Calculated properties

r2SCAN+U gives orthorhombic HgNpO4 in Cmmm a bulk modulus B of 69 GPa.
r²SCAN predicts that orthorhombic RhSnSbO6 in Cmmm has a bulk modulus B of 221 GPa.
r²SCAN gives orthorhombic lanthanum gadolinium oxide in Pna21 a bulk modulus B of 134 GPa.
r2SCAN+rVV10 predicts that Zr3BeAlC4 in R3m has a bulk modulus B of 220 GPa.
GGA-PBEsol gives LaMg2TaN4 in P3121 a bulk modulus B of 105 GPa.
r2SCAN+U predicts that triclinic V2Mo3O14 in P1 has a bulk modulus B of 48 GPa.
r²SCAN predicts that tetragonal Ni3CuZn4 in I4/mmm has a bulk modulus B of 162 GPa.
r2SCAN+rVV10 predicts that RhPS in R3 has a bulk modulus B of 178 GPa.
r²SCAN gives trigonal Ti9N8 in P-31m a bulk modulus B of 264 GPa.
r²SCAN predicts that Na2MgZnP2 in Pna21 has a bulk modulus B of 52 GPa.
r²SCAN gives tungsten-bronze-type K3Li2Nb5O15 a bulk modulus B of 119 GPa.
r²SCAN predicts that hexagonal BeWN2 in P63mc has a bulk modulus B of 307 GPa.
r2SCAN+rVV10 predicts that rhombohedral GePo in R3m has a bulk modulus B of 36 GPa.
r2SCAN+U gives monoclinic CaFeScO4 in P21/m a bulk modulus B of 167 GPa.
r2SCAN+U+rVV10 gives orthorhombic vanadium(V) oxide in Cmm2 a bulk modulus B of 93 GPa. Experiment gives V2O5 (Pmmn) a bulk modulus of 50 GPa.
r²SCAN predicts that hexagonal Ba3WC3 in P63 has a bulk modulus B of 36 GPa.
r²SCAN predicts that orthorhombic MoTcSi in Pnma has a bulk modulus B of 247 GPa.
r2SCAN+rVV10 predicts that U8NbMo2Tc in Pmmm has a bulk modulus B of 191 GPa.
r2SCAN+U predicts that TiWO5 in P4/n has a bulk modulus B of 34 GPa.
r²SCAN gives monoclinic Cs2RbCa2VMo2O12 in C2/c a bulk modulus B of 44 GPa.
r²SCAN predicts that orthorhombic SnGe3B12 in Imm2 has a bulk modulus B of 146 GPa.
GGA-PBEsol predicts that cubic La4InS3 in Pm-3m has a bulk modulus B of 72 GPa.
r2SCAN+rVV10 gives trigonal Ge3Te2Se in P3m1 a bulk modulus B of 39 GPa.
GGA-PBEsol gives tetragonal Co3RuGa4 in I4/mmm a bulk modulus B of 207 GPa.